According to ωB97X-D3(BJ), gaseous WCl5(NiPr2)⁺ (doublet, cation of: pentachloro(diisopropylamido)tungsten) (remark: the ion is at best metastable) has a Hirshfeld atomic charge of W of 0.62 e, a minimum Hirshfeld atomic charge q(Cl) of -0.01 e, a maximum Hirshfeld atomic charge q_max(Cl) of 0.04 e, a Hirshfeld group charge of the N(i-Pr)₂ ligand of 0.38 e, an integrated spin density on the W atom (Hirshfeld partitioning) of -0.01 and a min. Hirshfeld spin on one Cl atom of -0.01.